DFT results

With DFT (PBE), we obtain for the Mg2Pt3O8 (0001) surface [No. 166] (film 4.8 angstroms in thickness) a CBM depth below vacuum of 2.87 eV. With DFT (PBEsol), we obtain for Be3Cd2Zn2Te7 [R3m] a theoretical largest spacing between adjacent energy levels near the Fermi level of 1.287 eV and a theoretical energy of the lowest unoccupied state relative to the highest occupied state of 1.287 eV.